First-principles data

| Compound | Space group | System | Functional | RPBE band gap [eV] |
|---|---|---|---|---|
| Sc$_{2}$Ba$_{2}$O$_{5}$ | Ima2 | compare: mixture | RPBE | 3.17 |
| Hf$_{11}$GaN$_{12}$ | P$\bar{6}$m2 | compare: mixture | RPBE | 0.00 |
| rock-salt nickel monohydride | - | compare: elements | RPBE | 0.00 |
| ZnTi$_{2}$N MAX phase | - | compare: structure | RPBE | 0.00 |
| InCdAgS$_{3}$ | P1 | compare: mixture | RPBE | 0.41 |
| BaNa$_{4}$O$_{3}$ | R$\bar{3}$ | compare: mixture | RPBE | 2.24 |